C-for-Si substitution at the commensurate tetragonal MoSi$_2$(110)/bcc Ta(110) interface, one solute atom per 1.06 nm², matched at 3:7 surface cells, rotated by 24.7°, Ta strained by 1.4% and -3.1% / PBEsol (remark: not checked against measurements; an idealized interface, with no sites tried inside the Ta; the solute relaxes over 1 Å off that site) / segregation energy at the most stable site, relative to a substitutional site in bulk MoSi$_2$ (negative = favorable segregation) -1.66 eV
B on the Si site at the tetragonal MoSi$_2$(110)/Ti(0001) coincidence interface, one solute atom per 0.71 nm², matched at 4:9 surface cells, rotated by 0.1°, Ti strained by 2.8% and 2.5% / PBEsol (remark: not checked against measurements; an idealized interface, with no sites tried inside the Ti; a lower structure may exist; a lower, rearranged form isn't counted; the solute relaxes over 1 Å off that site) / segregation energy at the most stable site, relative to a substitutional site in bulk MoSi$_2$ (negative = favorable segregation) -0.85 eV
Al substituting for Si at the coincidence interface of tetragonal MoSi2(110) with N-terminated TiN(111), one solute atom per 0.71 nm², matched at 4:9 surface cells, rotated by 0.1°, TiN strained by 0.9% and 0.6% / RPBE (remark: not checked against measurements; an idealized interface, with no sites tried inside the TiN) / segregation energy at the most stable site, relative to a substitutional site in bulk MoSi$_2$ (negative = favorable segregation) -0.66 eV
Mn-for-Mo substitution at the (114)[1-10] symmetric tilt grain boundary in MoSi$_2$ with the C11b structure, substituting on the most open Mo site, one solute atom per 0.81 nm² / r2SCAN (remark: not checked against measurements) / E$_{seg}$ relative to a substitutional site in bulk MoSi$_2$ (negative if bound) -0.84 eV
Si-site C at the commensurate MoSi$_2$(110)/TaN(0001) heterointerface, with tetragonal MoSi$_2$ and N-terminated TaN of WC type, one solute atom per 0.71 nm², matched at 4:9 surface cells, rotated by 0.1°, TaN strained by 2.8% and 2.5% / RPBE (remark: not checked against measurements; an idealized interface, with no sites tried inside the TaN) / segregation energy at the most stable site, relative to a substitutional site in bulk MoSi$_2$ (negative = favorable segregation) -1.83 eV